Calculated properties

A neutral vacant hafnium site (Vac_{Hf}) (site 2 of 2) in monoclinic Hf4ZrC5 [C2/m, #12] (30-atom simulation cell) was studied in r2SCAN, where its mean outward shift of the defect site's first shell of neighbours equals 0.117 Å and its largest shift of a host atom equals 0.140 Å.
rhombohedral In2PAs(11-20) [R-3m, #166] (film 3.9 angstroms in thickness) was studied in LDA, where its work function equals 4.81 eV.
Within PBEsol, orthorhombic Ru2PAs(010) [Pmc2_1, #26] (film 13.0 angstroms in thickness) is found to have a density of states within about 0.2 eV of the Fermi level of 0.522 states/eV per atom.
Within PBEsol, 15R-ZnS [R3m, #160] is found to have a lattice constant a of 3.783 Å, a lattice constant c of 46.43 Å, a density of 4.217 g/cm³, a mean distance to the nearest neighbour of 2.318 Å and a shortest distance between two atoms of 2.317 Å. When it is measured, a = 3.82, c = 46.8 Å (15R, hexagonal axes). When ZnS (wurtzite 2H, P63mc) is measured, the density is 4.089 g/cm³ (X-ray density).
A neutral H interstitial in TaWMo4P6 [Pmm2] (24-atom cell) was studied in PBEsol, where its largest shift of a host atom equals 0.029 Å.
Within PBE, orthorhombic BaSrZrTiO6 [Pmm2, #25] is found to have an energy of formation of -3.20 eV per atom.
In2SeS [R3m] was studied in PBE+D3(BJ), where its lowest optical phonon at the zone centre (negative if imaginary) equals 41.70 cm⁻¹.
Within PBE, the (110) surface of zinc-blende GaN [F-43m] (9.7 Å film) is found to have an ionization potential of 5.75 eV. In experiments on GaN (P63mc), the ionisation energy is 7.5 eV (p-type; sum of electron affinity and band gap).
Within r2SCAN, CuPt-ordered InGaSb2(11-20) (film 4.5 angstroms in thickness) is found to have a surface energy of 0.39 J/m².
tetragonal Si3CGe2 [I-4m2, #119] was studied in r2SCAN, where its density of states within about 0.4 eV of the Fermi level equals 0.074 states/eV per atom.
Within PBE, orthorhombic YAlO3 [Imma, #74] is found to have a lattice constant a of 5.249 Å, a lattice constant b of 7.501 Å and a lattice constant c of 5.278 Å.
trigonal Mg4GeSiO8 [P3m1, #156] was studied in MACE-MPA-0 (machine-learned potential), where its shear modulus (Hill average) equals 57.23 GPa, its Young's modulus (Hill average) equals 145.8 GPa, its elastic constant C11 equals 153.3 GPa, its elastic constant C12 equals 73.49 GPa, its elastic constant C13 equals 58.09 GPa and its elastic constant C33 equals 311.9 GPa.